alpha-cristobalite SiO2 (101) surface carrying 4.9 × 10¹⁴ single silanols/cm², band of the antisymmetric Si-C stretch of CH3 bonded to Si (mixed with the rock of CH3 bonded to Si; one mode per cell) at the reacting site before the step O-SiMe3* + ZnEt2 → O-ZnEt* + SiMe3Et (earlier: SiMe3(NMe2) binds at O-H and loses NMe2 as HNMe2), cell covering 1.6 square nanometres
functional: PBEsol
remark: not checked against measurements; less sure, as it couples to atoms that were held
out-of-plane IR intensity per cell: 0.3 km/mol